Calculated properties

- V4CrMn [P4/mmm, no. 123]: PET-OMat-S (machine-learned potential) Voigt–Reuss–Hill shear modulus 58.81 GPa, E_Hill 161.0 GPa, C11 349.5 GPa, C12 134.5 GPa, C13 135.6 GPa, C33 331.6 GPa
- Mg3Cd2ZnS6 [P3m1, no. 156]: LMBJ hole effective mass (harmonic mean over directions) 0.872 mₑ
- ZrWGeS6 [P3m1, no. 156]: rVV10 minimum optical phonon frequency ω_min at the Γ point (imaginary modes negative) 26.24 cm⁻¹
- Ir3Ni [R-3m, no. 166]: MACE-MPA-0 (machine-learned potential) cell volume per atom 14 Å3/atom
- NiSi2 [I4/mcm, no. 140]: PBEsol+DMFT calculated energy band gap 0.0 eV
- BaSbO3 [C2/m, no. 12]: r²SCAN mean bond length between the Sb site and its 6 nearest neighbours 2.127 Å
- CsAlSi [P-6m2, no. 187]: WC minimum optical phonon frequency ω_min at the Γ point (imaginary modes negative) 70.85 cm⁻¹
- InAl5As3P3 [P3m1], -3% biaxial strain in the (0001) plane, other dimensions held: LDA calculated min. direct gap 1.159 eV
- Cd5Se3Te2 [Imm2, no. 44], -0.8% (010) biaxial strain: bond-order (force field) cell volume per atom 30 Å3/atom
- Ti2Rh6B [Fm-3m, no. 225]: r²SCAN lattice parameter a 7.835 Å, ρ 9.997 g/cm3, ⟨d_NN⟩ 2.189 Å; vs experiment: a = 7.819 Å (298 K)
- Mg5CdPt4Au2 [I4/mmm]: HSE06 (remark: without LO-TO splitting) top zone-centre optical mode 312 cm⁻¹
- delafossite AgInO2 [R-3m, no. 166], +1.6% (11-20) biaxial strain, out-of-plane dimension fixed: r²SCAN-L total energy per atom referenced to zero strain 6.891 meV/atom, mean biaxial stress (tension positive) 4.645 GPa
- GaAl4P5 [I-4m2, no. 119]: PET-OMAD-S (machine-learned potential) bulk modulus K 82 GPa
- LaScGa2 [Fm-3m, no. 225]: r²SCAN DOS near E_F (about ±0.2 eV) 0.467 states/eV per atom, Fermi-surface average of v_F 5.110 10⁵ m/s, free-carrier plasma energy averaged over all directions 4.205 eV, ρ × λ (directional average) 18.01 10⁻¹⁶ Ω m²
- Rh2CuGe [Fm-3m, no. 225]: PET-OMAD-S (machine-learned potential) longitudinal acoustic velocity (polycrystalline average) 5.208 km/s, polycrystalline shear wave velocity 2.493 km/s, θ_D from the mean sound velocity 356.2 K
- rhombohedral ScCuO2, ε = -3.6% along [0001], all other strain components zero: vdW-DF-cx total energy per atom referenced to zero strain 20.84 meV/atom, applied uniaxial stress (σ > 0 for tension) -15.10 GPa
- MgSn2 [R-3m, no. 166]: MS1 DOS near E_F (about ±0.2 eV) 0.314 states/eV per atom, Fermi-surface average of v_F 8.709 10⁵ m/s
- NaBaSF [P4/nmm, no. 129]: optB88-vdW cell volume per atom 23 Å3/atom
- TiSi2C3 [P6_3mc, no. 186]: PBEsol+DMFT largest paramagnetic-state d-shell local moment at long times 0.000 μ_B, largest instantaneous d-electron local moment 1.464 μ_B
- HfAu [P4/nmm, no. 129]: PBEsol ρ 16.55 g/cm3, ⟨d_NN⟩ 2.827 Å, lattice parameter a 3.466 Å, c lattice constant 6.274 Å, mean bond length between the Hf site and its 14 nearest neighbours 3.125 Å; vs experiment: a = 3.46 Å (TiCu type (B11))
- TiTaCN [P31m, no. 157]: SOGGA (remark: doubtful: it includes the strain energy of another functional's geometry) formation enthalpy -0.8 eV/atom
- RuPtO4 [Cmmm], +1.2% biaxial strain in the (001) plane: r²SCAN DOS near E_F (about ±0.2 eV) 0.585 states/eV per atom, total energy per atom referenced to zero strain 3.981 meV/atom, mean biaxial stress (tension positive) 4.852 GPa
- AuRhO2 [R-3m]: optB88-vdW formation enthalpy -0.7 eV/atom
- HfAg2Zn [Fm-3m]: SCAN cell volume per atom 17 Å3/atom